First-principles data

Ba2ScPd4Sb3 (P-4m2, no. 115), bismuth on the antimony site (5-fold site), 16.7% Bi-doped by HSEsol => density of states within about 0.4 eV of the Fermi energy 0.413 states/eV per atom
Co2MoSi3 (R3m), Al substituting for Si (site 1 of 3), 1 in 12 by DFT-r2SCAN => substitution energy 0.52 eV
Ag5Cu2Al7 (P-6m2, no. 187) by SCAN => density of states within about 0.4 eV of the Fermi energy 0.255 states/eV per atom
Sc4Au2HgAl (C2/m, no. 12) by DFT-r2SCAN => average volume per atom 20.0 Å3/atom